Computed values

[r²SCAN+rVV10] shorted capacitor of tetragonal (P4mm) PbTiO3 (001) on SrO-ended SrRuO3(001) and under SrO-ended SrMoO3(001), 17 cation planes thick, ending in TiO2, cubic perovskite SrRuO3 and cubic perovskite SrMoO3 strained to fit the film, abrupt single-domain model, polarized away from the top interface, reached by spontaneous reversal from the opposite polarity, at the interface that the polarization points away from (remark: not checked against measurements): Ti(film)–O(electrode) contacts per unit interface area = 6.6 per nm², shortest contact distance between film Ti and electrode O atoms = 2.26 angstrom, mean separation of film Ti and electrode O atoms in contact across the interface = 2.26 angstrom, O(film)–Sr(electrode) contacts per unit interface area = 26.6 per nm², shortest contact distance between film O and electrode Sr atoms = 2.55 angstrom, mean separation of film O and electrode Sr atoms in contact across the interface = 2.55 angstrom